| formula | space group | system | method | result |
|---|---|---|---|---|
| Cs2AgSbF6 | Fm-3m | in the Cs2KSbF6 lattice | HSE06 | average distance from each atom to its closest neighbor 2.480 Å; average distance from the Ag site to its 6 nearest neighbors 2.575 Å |
| Ta7Pd6 | R-3m | in the Ta7Ag6 lattice | PBEsol | average distance from each atom to its closest neighbor 2.711 Å; average distance from the Pd site to its 12 nearest neighbors 2.842 Å |